crystal; space group; method; result
AgO; P42/mmc, No. 131; r2SCAN, from the optical spectrum; conduction-electron plasma energy 3.34 eV
TaLaON2; Cc, No. 9; r2SCAN meta-GGA; E_compound − E_competing phases -89 meV atom⁻¹
Cs2AuF; P21/m; a learned potential, on a structure that the potential relaxed and DFT didn't; "MLIP-relaxed volume (no DFT relaxation) 35.93 A^3/atom; formation energy from a machine-learning potential on its own relaxed structure without DFT relaxation -1.460 eV atom⁻¹; ML-potential decomposition energy (negative if stable, structure relaxed by the potential and not by DFT) 70 meV atom⁻¹"
Zn2Y; Imma, No. 74; r2SCAN meta-GGA; "transport spin polarisation P_t (negative for minority spin) 0.0 %; smallest principal value of the plasma frequency tensor 3.73 eV; maximum plasma frequency over all directions 4.73 eV; ρλ product 15.4 10⁻¹⁶ Ω m²; ρ × λ (best axis) 13.0 10⁻¹⁶ Ω m²; (ρλ)_max (worst axis) 17.7 10⁻¹⁶ Ω m²"